First-principles data

PBE gives As2Hf3PRu3 (P3, no. 143) an electronic density of states near the Fermi level (within about 0.4 eV) of 0.485 states/eV per atom.

SCAN gives HfSnO4 (Pmn21) (remark: doubtful: it includes the strain energy of another functional's geometry) a formation energy of -2.88 eV atom⁻¹.